cesium rubidium potassium iodide (Cs₂Rb₃KI₆) (No. 12) / r²SCAN+rVV10 / average vibrational frequency of the cesium atoms: 56 cm-1 / average vibrational frequency of the rubidium atoms: 67 cm-1 / average vibrational frequency of the potassium atoms: 87 cm-1 / average vibrational frequency of the iodine atoms: 53 cm-1
Sr₂(CN₂)F₂ (No. 164) / r2SCAN meta-GGA / average vibrational frequency of the strontium atoms: 141 cm-1 / average vibrational frequency of the carbon atoms: 846 cm-1 / average vibrational frequency of the nitrogen atoms: 545 cm-1 / average vibrational frequency of the fluorine atoms: 251 cm-1